First-principles data

[PBE] monoclinic Al₈Nb₂TaTi [Cm] (remark: doubtful: it includes the strain energy of another functional's geometry): ΔH_mix relative to Ti₃TaAl₈ (Cm) and Nb₃TaAl₈ (Cm) = -1.996 meV per atom
[r2SCAN] Ti2NbTaAl8 [Cm] (remark: doubtful: it includes the strain energy of another functional's geometry): ΔH_mix relative to Ti₃TaAl₈ (Cm) and Nb₃TaAl₈ (Cm) = -1.555 meV per atom